DFT results

DFT (LDA) predicts that substitutional Rh on the Si site in chalcopyrite magnesium silicon diphosphide (1 in 10) (remark: doubtful) has a net spin moment of the cell of 0.041 μB and a largest spin moment on one atom of 0.013 μB.
DFT-PBEsol gives substitutional S on the O site (site 1 of 2) in Na5PuO6 (C2/m) (1 in 18) a net spin moment of the cell of 3 μB and a largest spin moment on one atom of 1.132 μB.
DFT-r2SCAN gives substitutional Pt on the Ni site (site 2 of 3) in CaHf2Ni9 (C2/m) (1 in 27) (remark: doubtful: two programs disagree under PBEsol) a net spin moment of the cell of 3.863 μB.
r²SCAN+rVV10 predicts that P substituting for S (site 2 of 2) in SrCa5S6 (C2/m) (1 in 24) has a net spin moment of the cell of 1 μB and a largest spin moment on one atom of 0.606 μB.